Q: What does r2SCAN+rVV10 give for a free-standing (011) film of 7 cation layers cut from antipolar orthorhombic (Pbca) HfO2 (indexed on a 10.0 × 5.2 × 5.0 Å cell, bare) (remark: not checked against measurements; the k-mesh can miss a band edge)?
A: The ionisation energy (mean of both faces) is 6.74 eV, the electron affinity χ (two-surface average) is 2.15 eV and the calculated energy band gap (counting any surface states) is 4.6 eV.

Task: estimate the one-shot HSE06 on r2SCAN+rVV10 orbitals and geometries result for a free-standing (100) film of 7 cation layers cut from polar orthorhombic (Pca21) ZrO2 (polar axis c, bare) (remark: this method missed its lab check; the k-mesh can miss a band edge).
Answer: ionisation energy from the bulk band edge (mean of both faces) 8.54 eV

Q: What does r2SCAN+rVV10 give for a free-standing Hf0.5Zr0.5O2 slab (parent phase: polar orthorhombic Pca21, orientation: (011), cation layers: 8) (P ∥ c, alternating Hf/Zr planes, 1 NH3(ads)/37 Å² on each face) (remark: not checked against measurements; it may have no barrier to the lower form; sensitive to the arrangement of H; only metastable; the k-mesh can miss a band edge)?
A: The ionisation energy of the positively polarised face is 3.70 eV, the ionisation energy I of the surface with negative bound charge is 5.78 eV, the χ (P⁺ surface) is 1.71 eV, the χ (P⁻ surface) is 3.79 eV and the calculated energy band gap (counting any surface states) is 2.0 eV.